DFT results

single Pd adatom on clean AlN(10-10) by transition-state theory on rev-vdW-DF2 with r2SCAN+rVV10's prefactor (remark: the same calculation in r2SCAN+rVV10 missed its lab check on barriers) → hopping rate per path in the second easiest direction at 25 °C 0.074 s⁻¹, hopping rate per path in the second easiest direction at 100 °C 39 s⁻¹, hopping rate per path in the second easiest direction at 250 °C 48000 s⁻¹, hopping rate per path in the second easiest direction at 400 °C 2.5e+06 s⁻¹
single Ir adatom on fluorinated α-Al2O3(0001), with 15.3 bridging F per nm², no reaction with the surface by DFT-PBEsol (remark: the same calculation in r2SCAN+rVV10 missed its lab check) → binding energy relative to the free atom (positive = bound) 0.05 eV